DFT-r2SCAN gives STa$_2$ (P4/nmm) a density of 12.55 g/cm³, an energy above competing phases of 60 meV/atom, a cohesive energy of 6.96 eV/atom and a states at Fermi level of 0.65 per eV per atom. optB86b-vdW predicts that Nb2CCl2 (R-3m) has a density of 5.34 g/cm³ and a states at Fermi level of 0.284 per eV per atom. r2SCAN+rVV10 predicts that H$_6$Ra$_2$Ru (P6$_3$mc) has a density of 7.04 g/cm³, an energy above competing phases of 32 meV/atom and a cohesive energy of 3.24 eV/atom. DFT-r2SCAN predicts that Cu$_4$KSn$_2$ (R$\bar{3}$m) has a density of 6.04 g/cm³, an energy above competing phases of 56 meV/atom, a cohesive energy of 3.33 eV/atom and a states at Fermi level of 0.25 per eV per atom. r2SCAN+rVV10 predicts that F$_6$Li$_2$Pb (P4$_2$/mnm) has a density of 5.33 g/cm³, an energy above competing phases of 21 meV/atom and a cohesive energy of 3.92 eV/atom. DFT-r2SCAN gives Cs5Mo4O13(OH)3 (P1) a density of 3.66 g/cm³ and a cohesive energy of 4.80 eV/atom. DFT-PBE gives Ba$_2$Ce$_4$Rh$_{11}$ (P$\bar{3}$m1) a density of 9.47 g/cm³, an energy above competing phases of 50 meV/atom, a cohesive energy of 5.47 eV/atom and a states at Fermi level of 1.28 per eV per atom. r2SCAN+rVV10 gives Ge$_3$Hf$_2$Se (Cmcm) a density of 9.98 g/cm³, an energy above competing phases of 4 meV/atom, a cohesive energy of 5.51 eV/atom and a states at Fermi level of 0.19 per eV per atom. DFT-r2SCAN predicts that Cu$_5$Ga$_3$S$_7$ (Cm) (no spin) has a density of 4.67 g/cm³, a cohesive energy of 3.81 eV/atom and a states at Fermi level of 0.012 per eV per atom. DFT-r2SCAN gives MgRh$_3$Te$_6$ (R$\bar{3}$) a density of 7.43 g/cm³, an energy above competing phases of 33 meV/atom, a cohesive energy of 3.71 eV/atom and a states at Fermi level of 0.23 per eV per atom. DFT-r2SCAN gives half-Heusler NiSnTi a density of 7.27 g/cm³, an energy above competing phases of -144 meV/atom and a cohesive energy of 4.78 eV/atom. As measured, it has a density of 7.14 g/cm³ (AgAsMg type, powder, X-ray density). r2SCAN+rVV10 gives ClSc$_3$Te$_4$ (C2/m) a density of 4.49 g/cm³, an energy above competing phases of 56 meV/atom and a cohesive energy of 4.56 eV/atom.